LiAgIn2Te4 (lithium silver indium telluride) [P2221, #17]; r2SCAN meta-GGA; magnetization M 0.0 Bohr magnetons per atom
SrLu3Ni2Ge6 (strontium lutetium nickel germanide) [P6/mmm, #191]; r2SCAN meta-GGA; magnetization M 0.0 Bohr magnetons per atom
Ba2Ca2Mn3O9 (barium calcium manganese oxide) [Imm2, #44]; r2SCAN meta-GGA; magnetization M 0.0 Bohr magnetons per atom
La-Co-Al compound LaCoAl2 [Cmcm, #63]; r2SCAN meta-GGA; magnetization M 0.0 Bohr magnetons per atom
alpha-lithium boronitride; DFT (PBE); magnetization M 0.0 Bohr magnetons per atom
hafnium trisulphide [P21/m, #11]; r2SCAN meta-GGA; magnetization M 0.0 Bohr magnetons per atom
PbSnS3 [Pnma]; r²SCAN+rVV10; magnetization M 0.0 Bohr magnetons per atom
Ca3Al2As4 [C2/c]; r²SCAN+rVV10; magnetization M 0.0 Bohr magnetons per atom